Computed values

We ran PBEsol on rhombohedral Ca4NiS6 (R-3c, #167) and found that its mean atomic volume is 20.2 Å³ per atom.

We ran MS0 on a film, in (100) orientation, of Sc3SiN (about 9 Å thick (on the ordered crystal's own axes), with Lu for the outermost Sc) and found that its work function is 2.74 eV.

We ran PBEsol on Ti12HfIn3 (Imm2) and found that its formation energy per atom is -0.11 eV per atom.

When an Al_{Pt} center (5-fold site) in orthorhombic LaPt2Ga (Pnma, #62) (1 in 16) is calculated with r²SCAN, the energy of substitution is 1.19 eV.

We ran rVV10 on an ultrathin sheet of monoclinic Pt2S3Se (P2/m, #10) (1 layer) and found that its VBM depth below vacuum is 6.24 eV.

When trigonal HfTa3C2As2 (P3m1, #156) is calculated with rev-vdW-DF2, the density of states N(E) averaged over approximately E_F ± 0.2 eV is 0.257 states/eV per atom.

We ran PBEsol on the (110) surface of NpTe (Fm-3m) (8.6 Å film) and found that its ⟨d_NN⟩ is 3.031 Å, its extent of the slab's atomic coordinates along the surface normal is 7.031 Å and its minimum interatomic distance is 2.981 Å.

We ran r²SCAN on monoclinic Pb4S2SeTe (C2/m, #12) and found that its minimum interatomic distance is 3.002 Å.